Calculations on arsenic trifluoride in Pna2_1, no. 33 with r²SCAN0+SOC yield a calculated E_g^dir of 7.920 eV. With MACE-MPA-0 (machine-learned potential), we obtain for NiTiGe in P-62m, no. 189 (remark: without LO-TO splitting) an ω_max(Γ) of 290 cm⁻¹. With GGA-PBEsol, we obtain for Ti3Mn2Fe in P4/mmm (+3% biaxial strain in the (001) plane) a (001) out-of-plane strain of -1.778 %. With rMGGAC, we obtain for Cu3Pt in Pm-3m, no. 221 (+1% uniaxial strain along [110]) (remark: doubtful: the run may have ended in a false, metastable or unconverged electronic or spin state) a DOS near E_F (about ±0.2 eV) of 0.441 states/eV per atom and a mean Fermi velocity ⟨v_F⟩ of 6.009 10⁵ m/s.